Calculations on the reaction Mo(C6H6)(C6H6·H)* + H2 → MoH(C6H6)(C6H6·H)* + H* (with that H on an atom that held the fragment, and then MoC12H14 leaves to the gas) on amorphous SiO2 with 4.1 OH per nm², carrying the product of O-H* + Mo(C6H6)2 → O-Mo(C6H6)(C6H6·H)* (surface cell area 1.45 nm², p = 10 Pa) with transition-state theory on ωB97M-V//r2SCAN+rVV10 (remark: not checked against measurements; one patch of a glass that a learned potential made; the precursor's own reaction is doubtful; the slab has a lower form; with estimated vibrations) yield an Arrhenius desorption energy E_des of the gaseous product, T = 250 °C of 1.37 eV and a log10 k_des (k_des in s⁻¹) for the gaseous product at 250 °C of 6.1.